DFT results

Formula  Symmetry  Case  Theory  Remark  Result
In3GaSeS3  Pm  -3% biaxial strain in the (001) plane, other dimensions held  hybrid DFT (HSE06)  without LO-TO splitting  top optical phonon 356 cm-1
As2OS2  Cmc21  -  BEEF-vdW  doubtful: it relaxed to a cell whose proportions differ from the given one's by over 8%  volume 23 Å³/atom
Al3P2As  Imm2  -  PET-OMAD-S (machine-learned potential)  -  shear modulus (Hill average) 40.00 GPa; Young's modulus (Hill average) 102.4 GPa; Poisson's ratio (Hill average) 0.280; Vickers hardness (empirical estimate) 6.040 GPa; longitudinal speed of sound in a polycrystal 6.788 km/s; transverse speed of sound in a polycrystal 3.753 km/s
Li4AuNI2  Immm  -  MS0  -  mean electron mass 0.23 m_e
YRhAuAg  Pmmm  -  DFT (PBEsol)  -  bulk modulus 138 GPa
Ti2W3  R-3m  -  DFT (r2SCAN)  -  resistivity times mean free path, ρλ (along c) 7.783 10⁻¹⁶ Ω m²
Sb4AlN5  R3m  -  hybrid DFT (HSE06)  -  volume 20 Å³/atom
BaSiSe3  C2/m  -  DFT (PBEsol)  doubtful  hole mass (harmonic mean over directions) 0.773 m_e
Mg5ZnO6  P4/mmm  under an applied pressure of 3 GPa  DFT (PBEsol)  -  volume 9 Å³/atom
BaAgP  P63/mmc  -  DFT (r2SCAN)  -  shear modulus (Hill average) 35.88 GPa; Young's modulus (Hill average) 88.78 GPa; elastic constant C11 120.9 GPa; elastic constant C12 36.65 GPa; elastic constant C13 29.98 GPa
Cu2PtNiAl2  P4mm  -  DFT (PBEsol)  -  lowest optical phonon at the zone centre (negative if imaginary) 104.7 cm⁻¹
CaIn2SnO6  R3  under an applied pressure of 3 GPa  PET-OMat-S (machine-learned potential)  -  lowest optical phonon at the zone centre (negative if imaginary) 127.8 cm⁻¹